First-principles data

Compound, Space group, System, Functional, Remark, Result
a-InGaZnO (In:Ga:Zn = 2:3:1), -, "Zn atom (bonded to 4 O; to 5 O without the defect; 2.63 Å from the defect) at an O vacancy holding one H (charge -1; as H on metal; the missing O was bonded to 1 In, 2 Ga and 1 Zn; nearest metals Zn at 1.5 Å, Ga at 1.8 Å, Ga at 2.1 Å, Zn at 2.6 Å and In at 3.6 Å)", HSE06 on r2SCAN geometries, "such values missed their lab check; a learned potential made the glass; metals trap two of the electrons, and in HSE06 such forms are almost never as stable as charge +1", ⁶⁷Zn quadrupole coupling constant (C_Q) 35.2 MHz
an isolated pair of neutral Rb and Os atoms, -, "lowest electronic state found, head-on collision, by centre-of-mass energy", scalar-relativistic PBE0, "not checked against measurements; lacks spin-orbit coupling, which matters here", r_min at 1 eV 2.115 Å; r_min at 3 eV 1.937 Å; r_min at 10 eV 1.683 Å; r_min at 30 eV 1.452 Å; r_min at 100 eV 1.180 Å
aqueous-phase scission of the yttrium–oxygen bond in Y(OH)F(H2O)-OY(OH)2(H2O) (a molecular model for Y2O3) by the HF2⁻ ion, -, "3 additional explicit water molecules, 1 M etchant, pathway in which the metal first binds the incoming group", ωB97M-V/C-PCM//B3LYP-D4, "this method missed its lab check; rough, as its top isn't a saddle; the metal has fewer neighbors than in many solids, so may react far more easily than its film; the metal may hold too few waters; ωB97M-V's barriers on metals are below measured ones; forms with a further bridge, which can be much lower, were left out", activation free energy at 25 °C (largest rise from the reactants or any earlier minimum) 70.0 kJ/mol; log10 of the pseudo-first-order Eyring rate constant per bond in s⁻¹ at 25 °C and 1 mol/L etchant 0.5
a-Al2O3 with a surface OH coverage of 7.2 per nm², -, "butylamine adsorbed, supercell area 1.11 nm², p_gas = 10 Pa", transition-state theory on optB88-vdW//r2SCAN+rVV10, not checked against measurements; one patch of a glass that a learned potential made; the slab has a lower form, "lg θ_eq for molecular adsorption at 250 °C, with no reactions considered 0.0"
the gas-phase dissociative ionization e⁻ + SiBr(NMe2)3 → Si(NMe2)3⁺ + Br + 2 e⁻, -, -, B2GP-PLYP-D3(BJ)//ωB97X-D3(BJ), not checked against measurements, reaction threshold energy from thermochemistry at 0 K 9.16 eV
"(100) face of silicon, 2×1 reconstructed and covered with one hydrogen per dimer atom, after gaining 2.5 HCl units per square nanometer", -, "recoil ejection of Cl from the surface, chlorine at the very top of the slab, attached through 1 Cl–Si bond, recoiling perpendicularly outward, 0 K, 1.18 nm² cell", r2SCAN meta-GGA, -, pre-recoil Cl–Si bond distance between the kicked species and the surface 2.05 Å; Bader effective charge of the struck chlorine atom before momentum transfer -0.75 e
"ABC-type thermal ALD of Rh on Rh(211) (A = Rh(CH2CHCH2)3, B = O3, C = H2)", -, "doses: 10 Pa for 2 s then 100 Pa for 10 s then 100 Pa for 10 s, with 5 s purges", a mean-field microkinetic model on RPBE//rev-vdW-DF2 (worse than guessing on published processes), "this model missed its lab check; every site acts as a step edge in the model; the precursor already loosens a ligand as it lands; the model has no sink for the precursor's carbon, so any that stays limits growth; self-limited growth", net Rh atom uptake per ALD cycle at 200 °C 3.4 atoms/nm²; net Rh atom uptake per ALD cycle at 300 °C 1.4 atoms/nm²
isolated Mg⁰–Al⁰ atom pair, -, "lowest-lying state found, central collision (b = 0), energy in the centre-of-mass frame", scalar-relativistic LDA, not checked against measurements, r_min at 1 eV 2.064 Å; r_min at 3 eV 1.841 Å; r_min at 10 eV 1.461 Å; r_min at 30 eV 1.093 Å; r_min at 100 eV 0.798 Å; r_min at 300 eV 0.584 Å
CH3CHCH2* → CH2CHCH2* + H* step on the Si-terminated PtSi(011) slab (axes b < a < c), -, -, RPBE//rev-vdW-DF2, not checked against measurements, ΔE_rxn (species adsorbed separately) 0.14 eV
polar orthorhombic (Pca21) HfO2 with Ca on 3.12% of the cation sites and compensating vacancies on 1.56% of the O sites, -, "(001) film at 0% biaxial strain, one quasi-random Hf31CaO63 cell", HSE06 on r2SCAN+rVV10 geometries, not checked against measurements, calculated energy gap (counting any defect levels) 5.2 eV
B2 RuAl, Pm-3m, "(111) top surface, current in that plane and perpendicular to [10-1], single crystal with fully diffuse surfaces", r2SCAN + a Boltzmann size-effect model, not checked against measurements; its bulk resistivity comes from a calculation that missed its lab check, electrical resistivity at T = 295 K for a square cross-section interconnect line with 5 nm width 18.6 μΩ·cm; electrical resistivity at T = 295 K for a square cross-section interconnect line with 10 nm width 12.5 μΩ·cm; electrical resistivity at T = 295 K for a square cross-section interconnect line with 20 nm width 9.44 μΩ·cm
gas-phase reaction Sb(NEt2)3 + H2O → Sb(NEt2)2(OH) + HNEt2, -, -, ωB97M-V//PBE0-D3(BJ), not checked against measurements; the barrier from the reactants' complex may be much higher, "one-step enthalpic barrier at 298 K, measured from the isolated reactants 19.2 kJ/mol; Gibbs free energy of activation at 298 K and 1 bar (one step, relative to separated reactants) 70 kJ/mol; Gibbs free energy of activation at 500 K and 1 bar (one step, relative to separated reactants) 102 kJ/mol; Gibbs free energy of activation at 700 K and 1 bar (one step, relative to separated reactants) 134 kJ/mol"